{"formula": "α-cristobalite SiO2(101) surface with 4.9 single silanol groups per nm²", "case": "band of the bend of OH bonded to Si (mixed with the motion of the slab's own bonds; Si-O stretch of OH bonded to Si; 2 modes per cell) at the reacting site before the step O-H* + Ru(EtCp)(dmpd) → O-Ru(EtCp)* + Hdmpd (dmpd = 2,4-dimethylpentadienyl), cell covering 1.6 square nanometres", "xc": "r2SCAN+rVV10", "contribution of the assigned motion to the band [%]": 54}